Computed values

clean m-ZrO2(-111), surface Zr atom (bonded to 6 O, and to N of the adsorbate; 0.8 Å below the adsorbate-free surface's top heavy atom) beside intact adsorbed SiMe3(NHSiMe3), surface coverage 0.75 nm⁻² | HSE06 ΔSCF on r2SCAN+rVV10 geometries (remark: its lab check passed, but had no case like this; its calibration, in a metal, may not carry over; at best metastable, as a reacted form is lower; less sure for a transition metal in a compound) | Zr 3d5/2 binding energy (referenced to the vacuum level of the adsorbate-free surface, calibrated to one measured line) 186.69 eV